Computed values

Q: What does r2SCAN with independent particles and G0W0's gap give for silver niobium molybdenum oxide (AgNbMoO₆) (space group P2₁, monoclinic) (gap: G0W0, wavelength: 589, thickness: 500)?
A: The spread of the onset of absorption between polarisations is 0.09 eV, the absorption coefficient at 589 nm is 0.00 per μm, the electronic permittivity by independent particles is 5.60 and the Abbe number is 15.5.

Task: estimate the a calculation of masses (PBEsol's bands fitted to HSE06's, without spin-orbit coupling) result for strontium magnesium antimonide (SrMg₂Sb₂) (space group P-3m1, trigonal).
Answer: assured density-of-states mass of the electrons in HSE06 1.06 mₑ and limited density-of-states mass of the electrons in HSE06 1.06 mₑ

Q: What does r2SCAN give for ThAsS (space group P4/nmm, tetragonal)?
A: The volume is 22.6 Å³/atom.

Task: estimate the r2SCAN result for praseodymium osmium silicide (PrOs₂Si₂) (space group I4/mmm, tetragonal) (remark: 4f moments left out).
Answer: magnetic moment 0.00 μB/atom

Q: What does r2SCAN+rVV10 give for the Li-Tl-Bi compound LiTl₃Bi (space group I4mm, tetragonal)?
A: The share of sunlight that a flat surface absorbs is 25 %, the plasmonic quality −ε1/ε2 at 532 nm is 0.80, the reflectance at 532 nm is 74 %, the transmittance of daylight through a film 10 nm thick is 16 %, the contrast of the reflectance between polarisations at 532 nm is 2 points and the ratio of the second-greatest to the greatest of the three principal plasma energies is 1.

Task: estimate the r2SCAN, from the optical spectrum result for Pd8Pt11Zn5 (space group P4/mmm).
Answer: plasma energy of the free electrons 3.19 eV

Q: What does PBEsol give for lithium aluminum fluoride (Li₂AlF₅) (space group Immm, orthorhombic)?
A: The magnetic moment is 0.00 μB/atom.

Q: What does r2SCAN give for ZrTi2H4 (space group Fd-3m)?
A: The magnetic moment is 0.00 μB/atom.

Task: estimate the r2SCAN+D4 result for Mo₂WSe₄S₂ (space group P3m1, trigonal).
Answer: hole mass in the lightest direction 0.73 mₑ, hole mass in the heaviest direction 1.82 mₑ, holes' distance to the next band at their edge 0.42 eV and mean electron mass within the layers 0.29 mₑ

Task: estimate the r2SCAN result for lead cadmium fluoride (Pb₂CdF₆) (space group P-3m1, trigonal) (remark: without LO-TO splitting).
Answer: highest zone-center phonon 355 cm-1

Task: estimate the r2SCAN+rVV10 result for Cd₂CeO₂F₄ (space group P-3m1, trigonal).
Answer: density 6.37 g/cm³ and cohesive energy 4.61 eV/atom

Task: estimate the PBE result for the Na-Mg-Pb compound NaMgPb (space group P-62m, hexagonal).
Answer: formation energy -0.14 eV/atom

Task: estimate the r2SCAN result for lithium aluminum sulfide (LiAlS₂) (space group Pmc2₁, orthorhombic).
Answer: reflectance at 58.4 nm by TDDFT 6.5 %, reflectance at 30.4 nm by TDDFT 0.16 %, depth of absorption at 58.4 nm by TDDFT 26.9 nm, depth of absorption at 30.4 nm by TDDFT 477.3 nm and depth of absorption at 30.4 nm over that at 58.4 nm 17.8

Task: estimate the r2SCAN result for lanthanum thorium beryllium silicide (LaThBe₂Si₂) (space group P-3m1, trigonal).
Answer: resistivity at 300 K of a square wire 8 nm wide in r2SCAN 46.5 μΩ cm

Task: estimate the r2SCAN result for the Sr-Ca-Pd compound SrCa₃Pd (space group R3m, rhombohedral).
Answer: volume 39.1 Å³/atom

Q: What does r2SCAN+rVV10 give for SbOF (space group P2₁2₁2₁, orthorhombic)?
A: The formation energy is -1.92 eV/atom.